DFT results

- α-Al2O3 [R-3c], Pt on Al's site, charge -1, spin 1, about C3 symmetry, nucleus: Al with 6 O at 1.84 to 2.01 Å, 2.81 Å from the atom with the most spin, mean of 3 alike: hybrid DFT (HSE06) (remark: the isotropic part lacks core polarization) smallest-magnitude principal value of the ²⁷Al hyperfine tensor -1.76 MHz, principal ²⁷Al hyperfine coupling of second-largest magnitude -3.61 MHz, principal ²⁷Al hyperfine coupling of largest magnitude -3.78 MHz
- AlN, (Ge_Al + B_Al) complex, charge 0, spin 1/2, about C1 symmetry, nucleus: Al with 4 N at 1.88 to 1.90 Å, 6.12 Å from the atom with the most spin: hybrid DFT (HSE06) (remark: this charge is never the stable one; rough, as it's sensitive to the k-mesh; the isotropic part lacks core polarization) smallest-magnitude principal value of the ²⁷Al hyperfine tensor 36.5 MHz, principal ²⁷Al hyperfine coupling of second-largest magnitude 36.9 MHz, principal ²⁷Al hyperfine coupling of largest magnitude 40.0 MHz
- Si2N2O [Cmc21], Al on Si's site next to Al on Si's site, charge -1, spin 1/2, about C1 symmetry, nucleus: Al with 1 O at 1.70 Å and 3 N at 1.81 to 1.88 Å, part of the defect, 1.88 Å from the atom with the most spin: hybrid DFT (HSE06) (remark: the isotropic part lacks core polarization) smallest-magnitude principal value of the ²⁷Al hyperfine tensor -22.1 MHz, principal ²⁷Al hyperfine coupling of second-largest magnitude -24.3 MHz, principal ²⁷Al hyperfine coupling of largest magnitude -24.7 MHz
- m-ZrO2, (Al_Zr + Al_Zr) complex, charge -1, spin 1/2, about C1 symmetry, nucleus: Al with 6 O at 1.88 to 2.01 Å, part of the defect, 1.92 Å from the atom with the most spin: hybrid DFT (HSE06) (remark: this charge is never the stable one; the isotropic part lacks core polarization) smallest-magnitude principal value of the ²⁷Al hyperfine tensor -18.9 MHz, principal ²⁷Al hyperfine coupling of second-largest magnitude -22.0 MHz, principal ²⁷Al hyperfine coupling of largest magnitude -22.3 MHz
- beta-Ga2O3 [C2/m], Al on Ga's site next to Zn on Ga's site, charge 0, spin 1/2, on the Ga site with 4 O at a mean 1.84 Å and the Ga site with 6 O at a mean 2.00 Å, about C1 symmetry, nucleus: Al with 6 O at 1.87 to 1.99 Å, part of the defect, 1.96 Å from the atom with the most spin: hybrid DFT (HSE06) (remark: the isotropic part lacks core polarization) smallest-magnitude principal value of the ²⁷Al hyperfine tensor -14.7 MHz, principal ²⁷Al hyperfine coupling of second-largest magnitude -17.7 MHz, principal ²⁷Al hyperfine coupling of largest magnitude -17.8 MHz